Sb4Sc2Zn3 (No. 215), at 1 GPa / LDA / calculated band gap 0.49 eV
rutile-type O2Zr / LDA / calculated band gap 3.49 eV; vs measured: O2Zr (phase not stated): band gap 5.8 eV (indirect)